Simulation summary

Crystal; Space group; Functional; Remark; E_mix (ref. YSc3InN5 and YSc3AlN5, both R3m) [meV atom⁻¹]
monoclinic Y2Sc6AlInN10; Pm; HSE03; doubtful: it includes the strain energy of another functional's geometry; 10.59